## IrNiPd4 [Amm2], (001) in-plane biaxial strain of -0.75%
r²SCAN results
remark: doubtful: the run may have ended in a false, metastable or unconverged electronic or spin state
N(E) within ~0.2 eV of EF: 1.348 states/eV per atom
spin polarization P close to the Fermi level: -47.39 %
maximum local spin moment: 1.080 μ_B

## BaCu3O4 [Cmmm], under uniaxial strain of +2.25% in the [001] direction
PBEsol+SOC results
N(E) within ~0.2 eV of EF: 0.338 states/eV per atom
largest magnitude of the atomic orbital moment μL: 0.039 μ_B

## Li3MgIn4 [P-4m2]
r²SCAN results
N(E) within ~0.2 eV of EF: 0.332 states/eV per atom

## HfSn2 [Cmcm]
optB88-vdW results
remark: doubtful
N(E) within ~0.2 eV of EF: 0.353 states/eV per atom

## AuRh7 [Fm-3m], +2.4% uniaxial strain along [110]
HSE results
N(E) within ~0.2 eV of EF: 1.062 states/eV per atom
E_strained − E_unstrained: 6.676 meV per atom
tension-positive uniaxial stress: 6.080 GPa

## Mo4V3 [I4/mmm], (110) in-plane biaxial strain of +0.75%
r²SCAN results
N(E) within ~0.2 eV of EF: 0.602 states/eV per atom
E_strained − E_unstrained: 1.669 meV per atom
average in-plane normal stress (+ tensile, − compressive): 2.447 GPa

## FePtSe [P-3m1], on the lattice of FeNiSe
SOGGA results
N(E) within ~0.2 eV of EF: 0.656 states/eV per atom
spin polarization P close to the Fermi level: -6.68 %
maximum local spin moment: 2.589 μ_B

## Mn2WZn [P4/mmm]
HSE12 results
N(E) within ~0.2 eV of EF: 0.282 states/eV per atom
spin polarization P close to the Fermi level: 21.14 %
maximum local spin moment: 4.058 μ_B

## Pd5Pt4 [I4/mmm], at 2 gigapascals
mTASK results
N(E) within ~0.2 eV of EF: 1.266 states/eV per atom

## Fe2MnNi2Pt [Pmmm]
r²SCAN results
N(E) within ~0.2 eV of EF: 0.640 states/eV per atom
spin polarization P close to the Fermi level: -55.58 %
maximum local spin moment: 3.586 μ_B

## 1T-niobium ditelluride
LDA results
N(E) within ~0.2 eV of EF: 0.639 states/eV per atom
avg. Fermi velocity vF: 4.630 10⁵ m/s

## 1T-silicon ditelluride
MN15-L results
N(E) within ~0.2 eV of EF: 0.337 states/eV per atom
avg. Fermi velocity vF: 4.741 10⁵ m/s

## L12 uranium trialuminide
LDA results
remark: not the ground state
N(E) within ~0.2 eV of EF: 1.556 states/eV per atom
spin polarization P close to the Fermi level: 31.35 %
maximum local spin moment: 1.650 μ_B

## CuNdNi4 [Cmmm], (001) in-plane biaxial strain of +0.75%
GGA-PBEsol results
remark: doubtful: the run may have ended in a false, metastable or unconverged electronic or spin state
N(E) within ~0.2 eV of EF: 2.142 states/eV per atom
spin polarization P close to the Fermi level: 71.28 %
E_strained − E_unstrained: -4.966 meV per atom

## A15 SnV3 [Pm-3n], under uniaxial strain of -3.6% in the [111] direction
BEEF-vdW results
N(E) within ~0.2 eV of EF: 1.435 states/eV per atom
E_strained − E_unstrained: 1.087 meV per atom
tension-positive uniaxial stress: -1.878 GPa

## Ag3SnSr4 [Pmm2], biaxially strained by +3% in the (001) plane, cell otherwise fixed
r²SCAN results
N(E) within ~0.2 eV of EF: 0.701 states/eV per atom
average in-plane normal stress (+ tensile, − compressive): 1.868 GPa